DFT results

Al$_4$HfSc$_5$ (space group P4/mmm, #123) by r²SCAN → ħω_p (intraband, unscreened) 3.10 eV, smallest principal Drude plasma energy ħω_p 1.59 eV, energy of the lowest plasmon mode 14.63 eV, plasmonic quality factor −ε$_1$/ε$_2$ at 633 nm 0.03, solar-weighted absorptance of an optically thick sample 44 %, luminous transmittance T$_{lum}$ for a 10 nm thin film 21 %
Ti6GaGe (space group P-6m2) by r²SCAN → mean Bader charge on titanium atoms 0.60 e, mean Bader charge on gallium atoms -1.67 e, mean Bader charge on germanium atoms -1.91 e
PdIrRh$_4$ (space group P4/mmm, #123) by r²SCAN → bulk elastic modulus 276 GPa
LiSrNb2O6F (space group I-4m2) by r²SCAN → mean Bader charge on lithium atoms 0.92 e, mean Bader charge on strontium atoms 1.68 e, mean Bader charge on niobium atoms 2.83 e, mean Bader charge on oxygen atoms -1.23 e, mean Bader charge on fluorine atoms -0.86 e
TlNiAtO6 (space group P312) by r²SCAN+U → principal EFG component V$_{zz}$ at the At site 4.26 ×10²¹ V/m², asymmetry parameter η of the At EFG tensor 0.00, principal EFG component V$_{zz}$ at the O site 14.1 ×10²¹ V/m², asymmetry parameter η of the O EFG tensor 0.81, absolute value of eQV_zz/h at the oxygen nucleus 8.74 MHz, highest NQR transition frequency for O 2.38 MHz
Al$_6$Cu$_6$Mg (space group Immm, #71) by r²SCAN → imaginary part of the interband dielectric function at 0.5 eV 121, imaginary part of the interband dielectric function at 0.75 eV 70, imaginary part of the interband dielectric function at 1 eV 54, imaginary part of the interband dielectric function at 1.25 eV 38, imaginary part of the interband dielectric function at 1.5 eV 29, imaginary part of the interband dielectric function at 2 eV 26
MgVC$_2$O$_6$ (space group R$\bar{3}$, #148) by r²SCAN+U → volume 9.6 Å³/atom
La2Cu2In (space group P4/mbm) by r²SCAN (remark: metallic, and in good metals electrons carry most of the heat) → Wiedemann–Franz estimate of κ$_e$ at T = 300 K 9.4 W/mK, ratio of bulk to shear moduli (K/G) 2.84, longitudinal speed of sound 3.57 km s⁻¹, transverse elastic wave velocity v$_t$ 1.75 km s⁻¹, mean sound velocity v$_m$ 1.96 km s⁻¹, Debye temp. 202 K, κ$_L$,min 0.47 W/mK